Simulation summary

SiO2/Si(001) interface, O atom (bonded to 2 Si at 1.60 to 1.67 Å with an angle of 156°; 3.5 Å from the defect's centre; 0.4 Å into the amorphous SiO2 from the interface) at a Si dangling bond (backed by three Si) (charge -1; 0.5 Å into the Si from the interface) in a stack / HSE06 ΔSCF (remark: atoms' shifts narrowly missed their lab check; one small model of the interface) / core-level O 1s binding-energy shift (relative to the mean line inside the amorphous SiO2 without the defect): -1.64 eV
HfO2 (amorphous) on WSe2 (monolayer), O atom (bonded to 3 Hf at 2.04 to 2.16 Å; 3.1 Å from the defect's centre; 6.1 Å into the amorphous HfO2 from the other interface) at an O vacancy (charge 0; 6.4 Å into the amorphous HfO2 from the interface) in a stack / PBEsol ΔSCF on HSE06+D3(BJ) geometries (remark: atoms' shifts narrowly missed their lab check; one small model of the interface) / core-level O 1s binding-energy shift (relative to the mean line inside the amorphous HfO2 without the defect): -0.04 eV / initial-state part of the O 1s shift (relative to the mean line inside the amorphous HfO2 without the defect): -0.05 eV / final-state (screening) part of the O 1s shift (relative to the mean line inside the amorphous HfO2 without the defect): 0.01 eV